| formula | space group | system | functional | result |
|---|---|---|---|---|
| tetragonal Nb5VW4 | P4/mmm | (101)-oriented surface, 12.5 Å film | r²SCAN+rVV10 | density of states within about 0.2 eV of the Fermi level 0.937 states/eV per atom |
| tetragonal ZrOTe | P4/nmm | 2D form, 2 layers | HISS+SOC | ionization energy 5.6 eV |
| tetragonal ordered YAs0.2Sb0.8 | I4/mmm | (110)-oriented surface, 12.1 Å film | GGA-PBEsol | density of states within about 0.2 eV of the Fermi level 0.136 states/eV per atom |
| monoclinic Pd6CuIn5 | C2/m | neutral Pd vacancy (next to 2 Cu, 6 In and 6 Pd), 24-atom cell | HSE06 hybrid DFT | density of states within about 0.4 eV of the Fermi level 0.303 states/eV per atom |
| CrMoCN | P3m1 | (11-20) surface, 7.0 Å film | DFT-LDA | work function 4.5 eV |
| Ta4Mo | - | film with its surfaces parallel to the (100) planes, about 11 Å thick ({210} on the underlying cubic axes), with Zr for the outermost Ta | GGA-PBEsol | density of states within about 0.2 eV of the Fermi level 1.188 states/eV per atom |
| monoclinic ordered Si0.5Ge0.5 | P21/m | neutral Ge vacancy (site 1 of 3), 48-atom cell | GGA-PBEsol | calculated gap between filled and empty levels 0.000 eV |
| Ca6Sn2NS | Fm-3m | In substituting for Sn, 1 in 8 | r2SCAN meta-GGA | density of states within about 0.4 eV of the Fermi level 0.463 states/eV per atom |